DFT results

At the r²SCAN level, an excess oxygen atom in a-TaB2 (in one cell, at the most stable site, with nearby atoms B 1.48, Ta 2.08, Ta 2.14, Ta 2.19 Å away, without zero-point energy) (remark: not checked against measurements; a learned potential made the glass) shows a solution energy E_sol at the lowest-energy site (per atom, referenced to triplet O2 gas) of -2.70 eV. At the RPBE on rescaled r²SCAN geometries level, an excess fluorine atom in a-Ta50Si20N30 (1 cell, minimum-energy site, neighbor distances d(Ta) = 2.15, 2.27, 2.28, 2.45 Å, excl. ZPE) (remark: not checked against measurements; a most stable site has a host atom moved to another place, and a lower one may have been missed; a learned potential made the glass) shows a solution energy per atom at the energetically most favourable site, relative to F2(g) of -2.52 eV. At the r²SCAN level, an excess carbon atom in a-Ru70Ta30 (in one cell, at the most stable site, with nearby atoms Ru 2.07, Ru 2.09, Ru 2.14, Ru 2.19, Ta 2.31, Ta 2.35, Ta 2.43 Å away, without zero-point energy) (remark: not checked against measurements; a learned potential made the glass) shows a dissolution energy at the most stable site, per atom, with diamond as reference of 0.09 eV. According to r²SCAN, an extra Cl atom in amorphous Ru37Ta37N26 (mean over cells, without zero-point energy) (remark: not checked against measurements; a most stable site has a host atom moved to another place, and a lower one may have been missed; a site's energy may be too low, if the glass itself settled; a learned potential made the glass) has a solution energy per atom at the energetically most favourable site, relative to Cl2(g) of -0.21 eV. At the r²SCAN level, an extra Ar atom in amorphous Ti37Al27C36 (mean over cells, without zero-point energy) (remark: not checked against measurements; a site's energy may be too low, if the glass itself settled; a most stable site has a host atom moved to another place, and a lower one may have been missed; the glass itself settled at a site, which makes this unsure; a learned potential made the glass) shows a lowest solution energy per atom vs. Ar gas of 3.52 eV. At the RPBE on rescaled r²SCAN geometries level, an excess nitrogen atom in a-TaC (energetically most favourable site in one cell, with tantalum neighbours 1.92, 2.05 and 2.06 Å away, ZPVE omitted) (remark: not checked against measurements; a site's energy may be too low, if the glass itself settled; a most stable site has a host atom moved to another place, and a lower one may have been missed; a learned potential made the glass) shows a solution energy per atom at the energetically most favourable site, relative to N2(g) of -1.35 eV.